Simulation summary

| formula | space group | system | method | remark | result |
|---|---|---|---|---|---|
| FeCo2Pt3 | C2/m | - | EAM (force field) | without LO-TO splitting | highest optical phonon frequency at Γ 242 cm-1 |
| CaAg | #63 | (010) slab, thickness t = 11.4 Å | PW91 | doubtful: it includes the strain energy of another functional's geometry | surface energy 0.53 J/m^2 |